DFT results

compound; space group; system; method; remark; result
hexagonal gallium mononitride (GaN); P63mc; primary Ga recoil, wurtzite structure, bonded to 4 N, 192-atom cell at 0 K, kicked about 3° off [11-20], 33° from pointing at a bonded neighbour, on a line that passes 0.2 Å from the Ga atom 3.2 Å ahead, one trajectory after a recoil of 74 eV; RPBE on r²SCAN geometries; not checked against measurements; stored defect energy after relaxation 7.74 eV
indium gallium zinc oxide (InGaZnO4); -; primary O recoil, layered, Ga/Zn-ordered structure, axes b < a < c, bonded to 1 Ga and 3 In, 182-atom cell at 0 K, kicked about 3° off [010], 43° from pointing at a bonded neighbour, on a line that passes 0.2 Å from the O atom 3.3 Å ahead; r²SCAN molecular dynamics; "not checked against measurements; may depend on the k-points and the cell's size"; "total formation energy of the relaxed defects left by a recoil of 15.7 eV 6.01 eV; total formation energy of the relaxed defects left by a recoil of 17.2 eV 6.27 eV"